{"formula": "C4Ta2TiW", "sg": "I-4m2, #119", "case": "(100) face, d_slab = 8.8 Å", "xc": "hybrid DFT (HSE06)", "remark": "doubtful: it includes the strain energy of another functional's geometry", "surface energy [J/m2]": 1.6}
{"formula": "GaPRu2", "sg": "P4/mmm, #123", "case": "neutral point defect V_Ru, 32-atom host supercell", "xc": "DFT (PBEsol)", "remark": "doubtful: the average over energy may be far from the value at the Fermi level itself, and can even change the other way", "density of states within about 0.4 eV of the Fermi level [states/eV per atom]": 0.326}